Relaxed structures from a DFT study of these cases:
- bis(cyclopentadienyl)dimethylhafnium adsorbed on a full inhibitor layer of trimethoxy(propyl)silane (bound by Si(nPr)(OMe)3 → SiC6H15O3* + ½ H2; 1.9 per nm²) on bare Ru(0001)
- the reaction HfCp2Me2 → C12H15Hf* + H* (by C-H scission; HfCp2Me2 = bis(cyclopentadienyl)dimethylhafnium) at a full inhibitor layer of trimethoxy(propyl)silane (bound by Si(nPr)(OMe)3 → SiC6H15O3* + ½ H2; 1.9 per nm²) on bare Ru(0001)
- the reaction [C6H15O3Si]* + HfCp2Me2 → Me* + [C6H15O3Si]Hf(C5H5)2Me* (HfCp2Me2 = bis(cyclopentadienyl)dimethylhafnium) at a full inhibitor layer of trimethoxy(propyl)silane (bound by Si(nPr)(OMe)3 → SiC6H15O3* + ½ H2; 1.9 per nm²) on bare Ru(0001)
- bis(cyclopentadienyl)dimethylhafnium adsorbed on a full inhibitor layer of trimethoxy(propyl)silane (bound by Si(nPr)(OMe)3 → SiC6H15O3* + ½ H2; 1.9 per nm²), less one molecule per cell, on bare Ru(0001)
- the reaction HfCp2Me2 → C12H15Hf* + H* (by C-H scission; HfCp2Me2 = bis(cyclopentadienyl)dimethylhafnium) at a full inhibitor layer of trimethoxy(propyl)silane (bound by Si(nPr)(OMe)3 → SiC6H15O3* + ½ H2; 1.9 per nm²), less one molecule per cell, on bare Ru(0001)
- the reaction [C6H15O3Si]* + HfCp2Me2 → Me* + [C6H15O3Si]Hf(C5H5)2Me* (HfCp2Me2 = bis(cyclopentadienyl)dimethylhafnium) at a full inhibitor layer of trimethoxy(propyl)silane (bound by Si(nPr)(OMe)3 → SiC6H15O3* + ½ H2; 1.9 per nm²), less one molecule per cell, on bare Ru(0001)

They can include metastable forms and reference structures, such as a clean host or a free molecule. Learned potentials proposed many of the starting structures, and made any amorphous part.

A slab (C30H61HfO9Ru100Si3), relaxed in r2SCAN+rVV10 with the first 50 atoms held:
204
Lattice="13.485 0 0 -6.7425 11.6784 0 0 0 30" pbc="T T F"
Ru 0 1.557 6
Ru 2.697 1.557 6
Ru 5.394 1.557 6
Ru 8.091 1.557 6
Ru 10.788 1.557 6
Ru -1.349 3.893 6
Ru 1.348 3.893 6
Ru 4.045 3.893 6
Ru 6.742 3.893 6
Ru 9.439 3.893 6
Ru -2.697 6.229 6
Ru 0 6.229 6
Ru 2.697 6.229 6
Ru 5.394 6.229 6
Ru 8.091 6.229 6
Ru -4.046 8.564 6
Ru -1.349 8.564 6
Ru 1.348 8.564 6
Ru 4.045 8.564 6
Ru 6.742 8.564 6
Ru -5.394 10.9 6
Ru -2.697 10.9 6
Ru 0 10.9 6
Ru 2.697 10.9 6
Ru 5.394 10.9 6
Ru 1.348 0.779 8.126
Ru 4.045 0.779 8.126
Ru 6.742 0.779 8.126
Ru 9.439 0.779 8.126
Ru 12.136 0.779 8.126
Ru 0 3.114 8.126
Ru 2.697 3.114 8.126
Ru 5.394 3.114 8.126
Ru 8.091 3.114 8.126
Ru 10.788 3.114 8.126
Ru -1.349 5.45 8.126
Ru 1.348 5.45 8.126
Ru 4.045 5.45 8.126
Ru 6.742 5.45 8.126
Ru 9.439 5.45 8.126
Ru -2.697 7.786 8.126
Ru 0 7.786 8.126
Ru 2.697 7.786 8.126
Ru 5.394 7.786 8.126
Ru 8.091 7.786 8.126
Ru -4.046 10.121 8.126
Ru -1.349 10.121 8.126
Ru 1.348 10.121 8.126
Ru 4.045 10.121 8.126
Ru 6.742 10.121 8.126
Ru 0.001 1.553 10.248
Ru 2.691 1.557 10.246
Ru -1.346 3.894 10.249
Ru 4.043 3.893 10.25
Ru -2.695 6.225 10.242
Ru 5.39 6.227 10.241
Ru -1.348 8.571 10.245
Ru 5.392 10.904 10.25
Ru 5.399 1.554 10.25
Ru 8.089 1.554 10.258
Ru 10.79 1.558 10.251
Ru 1.346 3.898 10.263
Ru 6.739 3.891 10.257
Ru 9.441 3.897 10.252
Ru -0.001 6.225 10.254
Ru 2.695 6.228 10.257
Ru 8.09 6.24 10.256
Ru -4.056 8.567 10.269
Ru 1.346 8.56 10.257
Ru 4.044 8.564 10.251
Ru 6.749 8.563 10.259
Ru -5.391 10.895 10.27
Ru -2.695 10.9 10.251
Ru 0.003 10.907 10.255
Ru 2.691 10.9 10.263
Ru 1.358 0.792 12.282
Ru 4.017 0.799 12.281
Ru 9.475 0.798 12.341
Ru 12.138 0.777 12.267
Ru -0.005 3.086 12.334
Ru 2.725 3.093 12.283
Ru 5.36 3.128 12.306
Ru 8.107 3.144 12.287
Ru 10.769 3.122 12.276
Ru 4.057 5.446 12.29
Ru 6.732 5.421 12.297
Ru 9.425 5.424 12.283
Ru 1.378 5.464 12.345
Ru -2.685 7.793 12.284
Ru -0.006 7.803 12.277
Ru 2.726 7.786 12.285
Ru 5.347 7.781 12.284
Ru -4.018 10.133 12.349
Ru -1.347 10.109 12.274
Ru 1.347 10.087 12.344
Ru 4.054 10.11 12.274
Ru 6.703 10.138 12.342
Ru 6.725 0.807 12.36
Ru -1.381 5.469 12.354
Ru 8.071 7.75 12.375
C 6.549 0.81 14.535
C -1.543 5.634 14.521
H 6.69 5.764 14.498
H -2.463 7.606 14.455
O 9.497 0.755 14.601
H 5.431 2.689 14.568
O -0.094 3.135 14.596
O 1.31 5.48 14.644
H 5.791 7.269 14.611
C 7.949 7.533 14.563
O -4.104 10.031 14.633
O 1.363 10.14 14.608
O 6.704 10.148 14.629
H 5.772 0.047 14.669
H -0.721 7.636 14.658
H 7.904 3.279 14.779
H -2.464 5.1 14.798
H 4.756 10.749 14.781
H 3.384 0.26 14.85
H 0.386 1.162 14.885
H 8.849 6.981 14.871
H 2.92 8.806 14.886
H 11.4 1.382 15.02
H 3.178 6.241 14.977
C 6.699 6.765 14.992
C -1.622 7.087 14.979
Si 8.085 0.049 15.12
H 1.74 2.288 15.115
H 10.164 2.65 15.095
Si -0.094 4.726 15.116
Si 8.006 9.248 15.146
C 6.126 2.112 15.22
C 10.379 1.604 15.339
C 0.672 2.137 15.295
H 3.03 4.504 15.303
H 1.296 8.199 15.272
C 1.958 9.063 15.344
C 2.528 5.472 15.403
C 5.506 10.261 15.409
C -3.423 11.007 15.427
C 7.266 3.022 15.641
H -2.415 10.641 15.64
H 5.138 9.274 15.701
H 6.889 3.961 16.045
H 5.521 1.88 16.111
H 5.707 10.858 16.301
H 10.255 1.423 16.408
H 0.464 2.186 16.364
H 7.894 2.555 16.406
H 2.101 9.357 16.386
H -3.965 11.182 16.357
H 2.303 5.678 16.451
C 6.517 6.519 16.491
C -1.83 7.318 16.475
H 5.64 5.891 16.675
H -1.956 8.383 16.692
O 0.106 4.632 16.755
H -2.721 6.794 16.828
O 7.901 9.531 16.774
O 1.59 11.676 16.752
H 3.561 1.679 16.944
H 7.387 6.008 16.914
H -0.975 6.952 17.048
H 6.381 7.459 17.032
H -1.917 4.458 17.246
H 0.036 10.419 17.373
H 8.819 7.823 17.538
H 6.511 0.479 17.637
C -0.924 4.175 17.613
C 0.523 11.366 17.636
H -0.89 3.085 17.723
C 2.984 2.066 17.77
C -4.817 8.88 17.769
H 3.752 4.141 17.949
H -3.838 9.355 17.883
H 5.916 2.743 18.274
C 3.087 3.368 18.3
H 1.718 0.33 18.36
H -2.34 11.245 18.429
C 2.019 1.356 18.52
H -0.778 4.622 18.599
H 0.928 11.276 18.645
H 8.134 8.955 18.719
C 5.829 2.761 19.365
C 2.201 3.465 19.395
C 1.535 2.218 19.528
C -2.365 11.38 19.515
H 5.935 3.809 19.671
H 6.697 2.23 19.774
H -3.1 10.668 19.909
H -1.39 11.075 19.912
H 2.043 4.341 20.006
Hf 3.929 1.823 20.103
H 0.787 1.973 20.267
H 6.333 1.804 22.182
H 4.826 4.02 22.21
C 4.396 0.72 22.32
C 5.257 1.834 22.252
C 4.461 3.005 22.267
H -2.047 11.363 22.317
H 2.174 0.588 22.412
C 3.064 1.197 22.366
C 3.109 2.611 22.353
H 2.256 3.271 22.379

A slab (C30H61HfO9Ru100Si3), relaxed in r2SCAN+rVV10 with the first 50 atoms held:
204
Lattice="13.485 0 0 -6.7425 11.6784 0 0 0 30" pbc="T T F"
Ru 0 1.557 6
Ru 2.697 1.557 6
Ru 5.394 1.557 6
Ru 8.091 1.557 6
Ru 10.788 1.557 6
Ru -1.349 3.893 6
Ru 1.348 3.893 6
Ru 4.045 3.893 6
Ru 6.742 3.893 6
Ru 9.439 3.893 6
Ru -2.697 6.229 6
Ru 0 6.229 6
Ru 2.697 6.229 6
Ru 5.394 6.229 6
Ru 8.091 6.229 6
Ru -4.046 8.564 6
Ru -1.349 8.564 6
Ru 1.348 8.564 6
Ru 4.045 8.564 6
Ru 6.742 8.564 6
Ru -5.394 10.9 6
Ru -2.697 10.9 6
Ru 0 10.9 6
Ru 2.697 10.9 6
Ru 5.394 10.9 6
Ru 1.348 0.779 8.126
Ru 4.045 0.779 8.126
Ru 6.742 0.779 8.126
Ru 9.439 0.779 8.126
Ru 12.136 0.779 8.126
Ru 0 3.114 8.126
Ru 2.697 3.114 8.126
Ru 5.394 3.114 8.126
Ru 8.091 3.114 8.126
Ru 10.788 3.114 8.126
Ru -1.349 5.45 8.126
Ru 1.348 5.45 8.126
Ru 4.045 5.45 8.126
Ru 6.742 5.45 8.126
Ru 9.439 5.45 8.126
Ru -2.697 7.786 8.126
Ru 0 7.786 8.126
Ru 2.697 7.786 8.126
Ru 5.394 7.786 8.126
Ru 8.091 7.786 8.126
Ru -4.046 10.121 8.126
Ru -1.349 10.121 8.126
Ru 1.348 10.121 8.126
Ru 4.045 10.121 8.126
Ru 6.742 10.121 8.126
Ru 0 1.552 10.249
Ru 2.691 1.557 10.247
Ru -1.347 3.893 10.247
Ru 4.043 3.893 10.248
Ru -2.696 6.225 10.241
Ru 5.39 6.227 10.243
Ru -1.347 8.572 10.245
Ru 4.044 8.563 10.249
Ru 5.392 10.905 10.25
Ru 5.4 1.555 10.251
Ru 8.089 1.554 10.259
Ru 10.789 1.558 10.252
Ru 1.346 3.898 10.263
Ru 6.739 3.892 10.257
Ru 9.44 3.897 10.253
Ru -0.001 6.225 10.252
Ru 2.695 6.227 10.257
Ru 8.089 6.241 10.257
Ru -4.056 8.568 10.271
Ru 1.346 8.559 10.254
Ru 6.75 8.563 10.258
Ru -5.39 10.895 10.27
Ru -2.695 10.9 10.251
Ru 0.003 10.907 10.256
Ru 2.691 10.901 10.262
Ru 1.356 0.792 12.281
Ru 4.019 0.802 12.281
Ru 9.474 0.797 12.344
Ru 12.137 0.777 12.268
Ru -0.006 3.086 12.333
Ru 2.727 3.094 12.283
Ru 5.358 3.13 12.303
Ru 8.104 3.142 12.289
Ru 10.768 3.12 12.276
Ru 4.058 5.445 12.292
Ru 6.731 5.42 12.299
Ru 9.424 5.424 12.284
Ru -1.384 5.468 12.348
Ru 1.375 5.465 12.346
Ru -2.685 7.793 12.285
Ru -0.006 7.802 12.273
Ru 2.728 7.783 12.283
Ru 5.349 7.78 12.283
Ru -1.346 10.109 12.274
Ru 1.349 10.081 12.338
Ru 4.056 10.111 12.271
Ru 6.703 10.136 12.342
Ru 6.723 0.805 12.364
Ru 8.073 7.754 12.376
Ru -4.017 10.139 12.351
H -2.471 7.613 14.419
C 6.547 0.75 14.536
C -1.562 5.632 14.509
H 6.727 5.776 14.518
O 9.486 0.735 14.618
O -0.098 3.135 14.6
O 1.289 5.491 14.641
C 7.978 7.551 14.565
O 1.392 10.088 14.601
O 6.695 10.138 14.625
H 5.37 2.577 14.699
H 7.841 3.242 14.696
H 5.823 7.273 14.651
H -0.733 7.632 14.669
O -4.107 10.075 14.651
H -0.97 11.66 14.663
H 3.39 0.307 14.826
H -2.482 5.097 14.79
H 2.915 8.701 14.767
H 4.729 10.685 14.764
H 0.381 1.166 14.908
H 8.885 7.009 14.87
H 11.398 1.328 15.045
H 3.147 6.254 15.041
C 6.74 6.775 15.014
C -1.645 7.086 14.964
H 1.75 2.287 15.056
Si -0.112 4.731 15.111
Si 1.345 11.672 15.115
H 10.178 2.609 15.151
H 3.029 4.493 15.198
Si 8.012 9.266 15.156
C 6.135 2.025 15.28
C 0.689 2.147 15.285
C 2.019 9.016 15.316
C 10.381 1.555 15.372
C 2.513 5.437 15.395
H 1.321 8.178 15.361
C 5.497 10.246 15.408
C -3.486 11.091 15.448
C 7.281 2.97 15.606
H 5.163 9.261 15.744
H -2.508 10.731 15.778
H 6.925 3.909 16.035
H 5.629 1.749 16.22
H 7.989 2.524 16.31
H 2.294 9.343 16.321
H 5.683 10.887 16.272
H -4.107 11.326 16.315
H 10.259 1.351 16.438
H 0.528 2.219 16.362
H 2.293 5.534 16.459
C 6.592 6.529 16.518
C -1.902 7.319 16.451
H 5.705 5.922 16.72
H -2.049 8.382 16.66
O 0.07 4.64 16.75
H -2.801 6.786 16.774
O 7.881 9.554 16.776
O 1.555 11.604 16.756
H 7.466 6.004 16.915
H 3.279 1.809 17.039
H 5.047 3.806 17.135
H -1.063 6.962 17.054
H 6.488 7.47 17.063
H 0.128 10.112 17.116
H -1.933 4.554 17.325
H -1.015 3.051 17.547
C -0.953 4.145 17.593
H -4.581 7.945 17.615
C 0.536 11.028 17.561
H 6.455 0.053 17.713
C 3.219 2.672 17.684
C 4.16 3.721 17.742
C -4.815 8.994 17.809
H -3.879 9.549 17.931
H 7.088 2.247 18.357
H 0.968 10.777 18.531
C 2.211 2.933 18.638
H -0.723 4.434 18.62
H -2.31 11.657 18.631
C 3.726 4.641 18.732
H 8.109 9.061 18.743
H 1.372 2.293 18.866
H 4.225 5.557 19.011
C 2.516 4.153 19.277
H 2.88 0.208 19.419
C 6.801 2.47 19.374
H 6.641 4.69 19.36
C 3.957 0.372 19.537
Hf 4.363 2.551 19.922
C 6.572 3.761 19.907
H 1.945 4.614 20.066
H 6.707 0.461 20.33
C 6.609 1.53 20.416
H -2.444 11.428 20.371
C 6.214 3.616 21.264
C 6.241 2.237 21.579
H 2.121 2.469 21.646
C 3.178 2.693 21.821
H 5.949 4.414 21.942
H 3.218 3.678 22.299
H 6.001 1.804 22.537
H 3.551 1.973 22.558

A slab (C18H45O9Ru100Si3), relaxed in r2SCAN+rVV10 with the first 50 atoms held:
175
Lattice="13.485 0 0 -6.7425 11.6784 0 0 0 27.5" pbc="T T F"
Ru 0 1.557 6
Ru 2.697 1.557 6
Ru 5.394 1.557 6
Ru 8.091 1.557 6
Ru 10.788 1.557 6
Ru -1.349 3.893 6
Ru 1.348 3.893 6
Ru 4.045 3.893 6
Ru 6.742 3.893 6
Ru 9.439 3.893 6
Ru -2.697 6.229 6
Ru 0 6.229 6
Ru 2.697 6.229 6
Ru 5.394 6.229 6
Ru 8.091 6.229 6
Ru -4.046 8.564 6
Ru -1.349 8.564 6
Ru 1.348 8.564 6
Ru 4.045 8.564 6
Ru 6.742 8.564 6
Ru -5.394 10.9 6
Ru -2.697 10.9 6
Ru 0 10.9 6
Ru 2.697 10.9 6
Ru 5.394 10.9 6
Ru 1.348 0.779 8.126
Ru 4.045 0.779 8.126
Ru 6.742 0.779 8.126
Ru 9.439 0.779 8.126
Ru 12.136 0.779 8.126
Ru 0 3.114 8.126
Ru 2.697 3.114 8.126
Ru 5.394 3.114 8.126
Ru 8.091 3.114 8.126
Ru 10.788 3.114 8.126
Ru -1.349 5.45 8.126
Ru 1.348 5.45 8.126
Ru 4.045 5.45 8.126
Ru 6.742 5.45 8.126
Ru 9.439 5.45 8.126
Ru -2.697 7.786 8.126
Ru 0 7.786 8.126
Ru 2.697 7.786 8.126
Ru 5.394 7.786 8.126
Ru 8.091 7.786 8.126
Ru -4.046 10.121 8.126
Ru -1.349 10.121 8.126
Ru 1.348 10.121 8.126
Ru 4.045 10.121 8.126
Ru 6.742 10.121 8.126
Ru -0.001 1.553 10.249
Ru 2.691 1.558 10.245
Ru 5.399 1.554 10.249
Ru -1.346 3.893 10.25
Ru 4.043 3.894 10.249
Ru -2.695 6.225 10.241
Ru 5.389 6.228 10.242
Ru -1.348 8.571 10.245
Ru -2.695 10.9 10.25
Ru 5.391 10.906 10.25
Ru 8.089 1.555 10.256
Ru 10.789 1.557 10.253
Ru 1.346 3.898 10.263
Ru 6.74 3.891 10.259
Ru 9.439 3.897 10.252
Ru -0.001 6.224 10.254
Ru 2.696 6.227 10.258
Ru 8.09 6.241 10.257
Ru -4.056 8.567 10.27
Ru 1.346 8.56 10.257
Ru 4.043 8.564 10.25
Ru 6.75 8.563 10.257
Ru -5.391 10.895 10.268
Ru 0.003 10.907 10.254
Ru 2.691 10.9 10.264
Ru 1.354 0.792 12.28
Ru 4.016 0.799 12.277
Ru 9.469 0.799 12.346
Ru 12.136 0.778 12.269
Ru -0.004 3.084 12.337
Ru 2.723 3.094 12.281
Ru 5.361 3.127 12.306
Ru 8.107 3.144 12.287
Ru 10.767 3.12 12.278
Ru 4.056 5.448 12.291
Ru 6.733 5.421 12.3
Ru 9.424 5.421 12.285
Ru 1.379 5.464 12.347
Ru -2.685 7.792 12.285
Ru -0.004 7.802 12.276
Ru 2.727 7.785 12.286
Ru 5.348 7.781 12.283
Ru -4.018 10.137 12.348
Ru -1.347 10.107 12.272
Ru 1.346 10.085 12.343
Ru 4.053 10.111 12.274
Ru 6.702 10.137 12.341
Ru 6.72 0.805 12.356
Ru -1.38 5.465 12.352
Ru 8.074 7.754 12.373
H -2.463 7.596 14.424
C 6.495 0.776 14.523
H 5.363 2.645 14.537
C -1.54 5.624 14.518
H 6.726 5.774 14.505
O 9.453 0.76 14.619
O -0.071 3.131 14.614
H 5.82 7.272 14.639
C 7.975 7.55 14.56
O -4.108 10.074 14.649
O 1.35 10.131 14.607
O 6.695 10.144 14.619
H -1.005 11.667 14.643
O 1.315 5.484 14.659
H -0.723 7.628 14.657
H 3.376 0.313 14.79
H 7.803 3.26 14.847
H -2.458 5.087 14.799
H 4.746 10.745 14.768
H 0.422 1.166 14.922
H 8.881 7.008 14.868
H 2.883 8.766 14.854
H 3.176 6.251 15.019
C 6.736 6.772 15.004
C -1.629 7.079 14.965
Si 8.041 0.04 15.115
H 11.346 1.403 15.057
H 1.786 2.293 15.057
H 10.096 2.656 15.141
Si -0.088 4.727 15.122
Si 8.009 9.266 15.146
C 6.031 2.063 15.211
C 0.728 2.149 15.296
H 3.052 4.501 15.259
H 1.266 8.213 15.34
C 1.951 9.062 15.349
C 10.321 1.61 15.373
C 2.539 5.455 15.411
C 5.5 10.269 15.402
C -3.509 11.114 15.432
C 7.144 2.982 15.685
H 5.137 9.288 15.715
H -2.536 10.766 15.79
H 5.381 1.817 16.067
H 6.741 3.91 16.092
H 5.705 10.884 16.281
H -4.149 11.375 16.277
H 10.193 1.413 16.439
H 0.57 2.217 16.374
H 2.153 9.385 16.373
H 7.756 2.509 16.46
H 2.319 5.61 16.469
C 6.587 6.52 16.505
C -1.871 7.323 16.453
H 5.71 5.898 16.709
H -2.009 8.39 16.653
O 0.093 4.632 16.765
H -2.769 6.799 16.789
O 7.878 9.553 16.769
O 1.512 11.664 16.755
H 7.465 6.003 16.902
H -1.028 6.968 17.051
H 6.471 7.458 17.052
H -1.922 4.543 17.305
H -0.026 10.34 17.254
H -1.004 3.043 17.545
H 6.417 0.37 17.649
C -0.946 4.137 17.592
H 8.888 7.934 17.603
C 0.443 11.27 17.599
C -4.808 8.99 17.789
H -3.856 9.523 17.879
H -0.735 4.428 18.621
H 0.841 11.104 18.601
H 8.139 9.078 18.735

A slab (C30H61HfO9Ru100Si3), relaxed in r2SCAN+rVV10 with the first 50 atoms held:
204
Lattice="13.485 0 0 -6.7425 11.6784 0 0 0 30" pbc="T T F"
Ru 0 1.557 6
Ru 2.697 1.557 6
Ru 5.394 1.557 6
Ru 8.091 1.557 6
Ru 10.788 1.557 6
Ru -1.349 3.893 6
Ru 1.348 3.893 6
Ru 4.045 3.893 6
Ru 6.742 3.893 6
Ru 9.439 3.893 6
Ru -2.697 6.229 6
Ru 0 6.229 6
Ru 2.697 6.229 6
Ru 5.394 6.229 6
Ru 8.091 6.229 6
Ru -4.046 8.564 6
Ru -1.349 8.564 6
Ru 1.348 8.564 6
Ru 4.045 8.564 6
Ru 6.742 8.564 6
Ru -5.394 10.9 6
Ru -2.697 10.9 6
Ru 0 10.9 6
Ru 2.697 10.9 6
Ru 5.394 10.9 6
Ru 1.348 0.779 8.126
Ru 4.045 0.779 8.126
Ru 6.742 0.779 8.126
Ru 9.439 0.779 8.126
Ru 12.136 0.779 8.126
Ru 0 3.114 8.126
Ru 2.697 3.114 8.126
Ru 5.394 3.114 8.126
Ru 8.091 3.114 8.126
Ru 10.788 3.114 8.126
Ru -1.349 5.45 8.126
Ru 1.348 5.45 8.126
Ru 4.045 5.45 8.126
Ru 6.742 5.45 8.126
Ru 9.439 5.45 8.126
Ru -2.697 7.786 8.126
Ru 0 7.786 8.126
Ru 2.697 7.786 8.126
Ru 5.394 7.786 8.126
Ru 8.091 7.786 8.126
Ru -4.046 10.121 8.126
Ru -1.349 10.121 8.126
Ru 1.348 10.121 8.126
Ru 4.045 10.121 8.126
Ru 6.742 10.121 8.126
Ru -1.347 3.894 10.246
Ru 4.049 3.892 10.239
Ru 6.726 3.902 10.243
Ru 9.45 3.888 10.235
Ru 5.4 6.233 10.243
Ru 1.342 8.568 10.246
Ru -5.396 10.897 10.245
Ru -2.705 10.892 10.235
Ru 5.397 10.896 10.247
Ru 8.086 1.538 10.257
Ru -0.003 1.556 10.266
Ru 2.685 1.561 10.252
Ru 5.416 1.56 10.253
Ru 10.778 1.553 10.256
Ru 1.345 3.901 10.262
Ru -2.684 6.219 10.25
Ru 0 6.222 10.257
Ru 2.702 6.231 10.251
Ru 8.078 6.228 10.256
Ru -4.045 8.563 10.252
Ru -1.348 8.561 10.25
Ru 4.054 8.575 10.263
Ru 6.739 8.569 10.264
Ru 0.003 10.913 10.268
Ru 2.693 10.904 10.271
Ru 1.387 0.786 12.276
Ru 4.01 0.802 12.28
Ru 9.406 0.8 12.305
Ru 12.122 0.797 12.307
Ru 0.014 3.11 12.331
Ru 2.717 3.107 12.268
Ru 5.355 3.138 12.288
Ru 8.075 3.075 12.279
Ru 10.778 3.108 12.275
Ru 4.084 5.442 12.285
Ru 9.417 5.426 12.278
Ru 1.399 5.471 12.327
Ru 5.383 7.737 12.286
Ru -2.688 7.79 12.278
Ru -0.001 7.79 12.267
Ru 2.72 7.782 12.266
Ru 8.099 7.815 12.328
Ru -4.037 10.116 12.275
Ru -1.365 10.129 12.309
Ru 1.353 10.078 12.349
Ru 6.697 0.714 12.42
Ru 6.807 5.433 12.392
Ru -1.344 5.457 12.379
Ru 4.044 10.107 12.374
Ru 6.746 10.134 12.405
H 7.765 2.821 14.173
C 8.053 5.09 14.19
H 9.171 5.391 14.161
H -1.362 10.44 14.162
H 3.727 0.728 14.274
C -0.951 11.535 14.258
C 12.187 0.534 14.508
H -2.708 7.277 14.521
C 6.551 11.25 14.487
C 4.204 11.449 14.501
C -1.4 5.593 14.56
O 1.503 5.583 14.578
O 8.21 7.827 14.626
H 2.231 8.103 14.611
H -3.635 9.069 14.643
C 5.986 9.913 14.586
C 4.529 10.044 14.603
H 12.271 1.584 14.745
H 3.46 6.171 14.723
H -1.034 7.728 14.684
O 1.365 9.954 14.74
H -5.908 11.515 14.704
H 9.98 0.19 14.759
H 1.876 2.087 14.791
H 5.236 2.646 14.778
H 10.127 3.302 14.812
C 8.021 3.707 14.841
C 4.616 0.582 14.949
O 0.171 3.249 14.874
H -2.194 4.899 14.853
H 6.501 9.013 14.876
C -1.768 6.992 15.037
H 3.865 9.276 14.957
H 3.191 4.462 15.08
Si 0.128 4.883 15.197
C 2.782 5.468 15.217
Si 7.539 6.453 15.282
C 1.586 8.655 15.306
C -4.505 8.847 15.27
H 0.653 8.101 15.401
H -5.106 9.746 15.35
C 1.165 2.463 15.539
C 9.307 3.332 15.543
H 7.16 3.646 15.519
O 5.918 6.499 15.51
Si 0.306 11.004 15.484
C 4.937 1.934 15.559
H -2.547 11.596 15.721
H 0.672 1.628 16.037
H 9.23 2.335 15.959
H 4.062 2.349 16.064
O 7.97 0.46 16.238
H 5.748 1.872 16.285
H 1.697 3.049 16.293
H 9.577 4.041 16.331
H 2.674 5.705 16.276
H 4.407 7.621 16.305
H -4.183 8.51 16.252
H 2.067 8.739 16.282
C -1.969 7.158 16.543
C 5.239 7.003 16.644
O -0.514 10.19 16.656
H 11.879 2.311 16.776
O 0.457 5.052 16.813
O 8.197 6.482 16.802
H -2.193 8.196 16.796
Hf 5.511 11.123 16.775
H -2.787 6.528 16.9
H -4.804 11.241 16.858
H 10.425 1.357 16.97
H 2.841 10.523 17.04
H -1.06 6.881 17.076
H 4.838 6.177 17.237
C 11.463 1.451 17.305
H 5.883 7.61 17.284
H 7.719 2.106 17.448
H 7.603 8.818 17.378
C 7.717 1.015 17.52
H -1.399 4.492 17.593
H 7.052 4.912 17.582
C -5.597 11.029 17.56
C 3.682 10.204 17.66
H 0.098 8.608 17.833
H 3.648 9.117 17.767
C 7.314 9.755 17.824
H 6.754 0.692 17.924
C -0.337 4.521 17.855
C 7.828 5.63 17.869
C -0.032 9.69 17.893
H -0.02 3.503 18.1
H 8.511 0.712 18.208
H 8.704 5.071 18.21
H 0.926 10.133 18.176
C 0.529 0.286 18.415
H 0.725 1.347 18.443
H 11.446 1.683 18.372
H -0.215 5.149 18.741
H 7.452 6.229 18.704
H -0.769 9.909 18.67
H 3.542 10.626 18.662
C 6.357 9.919 18.849
C 6.323 11.28 19.204
H 5.735 9.142 19.267
H 12.396 0.053 19.92
